First-principles data

* GaCl3 (gallium chloride) [C2/m, no. 12]: optB86b-vdW ρ 2.54 g/cc, energy above the convex hull of competing phases 8 meV atom⁻¹; vs lab value: GaCl3 (triclinic, P-1): density 2.47 g/cm³
* Li3InO3 (lithium indium oxide) [P1, no. 1]: r²SCAN+rVV10 ρ 4.47 g/cc, energy above the convex hull of competing phases 5 meV atom⁻¹, cohesion energy 4.29 eV atom⁻¹; vs lab value: Li3InO3 (P-3c1): density 4.4 g/cm³ (single crystal, X-ray density, X-ray diffraction)
* GeTeZr [P4/nmm, no. 129]: r²SCAN+rVV10 ρ 7.07 g/cc, energy above the convex hull of competing phases -59 meV atom⁻¹, cohesion energy 5.10 eV atom⁻¹, density of states at the Fermi level 0.18 per eV per atom; vs lab value: density 7.66 g/cm³ (tetragonal, X-ray density)
* AsCa3Te [I4/mmm, no. 139]: r2SCAN meta-GGA ρ 3.65 g/cc, energy above the convex hull of competing phases 64 meV atom⁻¹, cohesion energy 3.68 eV atom⁻¹, density of states at the Fermi level 0.09 per eV per atom
* Mg3Ti4Co4Cu3Sb7 [R3]: r2SCAN meta-GGA ρ 6.85 g/cc, cohesion energy 3.87 eV atom⁻¹
* Zr2Tl intermetallic [P6_3/mmc, no. 194]: r2SCAN meta-GGA ρ 9.49 g/cc, energy above the convex hull of competing phases 22 meV atom⁻¹, cohesion energy 4.64 eV atom⁻¹, density of states at the Fermi level 1.07 per eV per atom
* AsC2Pa3 [P6_3/mmc, no. 194]: r2SCAN meta-GGA ρ 11.54 g/cc, energy above the convex hull of competing phases 51 meV atom⁻¹, cohesion energy 6.94 eV atom⁻¹, density of states at the Fermi level 0.45 per eV per atom
* BaPtSe3 (barium platinum selenide) [Pnma, no. 62]: r2SCAN meta-GGA ρ 7.38 g/cc, energy above the convex hull of competing phases 68 meV atom⁻¹, cohesion energy 4.22 eV atom⁻¹